First-principles data

formula, system, method, remark, reaction barrier measured from the adsorbed reactant [eV], transition-state energy relative to the gas-phase reactant [eV], "change in apparent activation energy relative to the clean surface, both measured from the gas phase [eV]"
reaction NiCp(NO)* → Ni(Cp)* + NO* on Al/Ni-terminated NiAl(110) precovered with 6.4 CH3 per nm², supercell area of 0.94 nm², optB88-vdW//rev-vdW-DF2, the same calculation in rev-vdW-DF2 missed its lab check on clean surfaces' barriers; the saddle has no imaginary mode on a rigid slab, 0.79, -1.11, 0.51